Calculated properties

Ni2In-type BaF2 by optB88-vdW → energy relative to the fluorite structure 58.32 meV/atom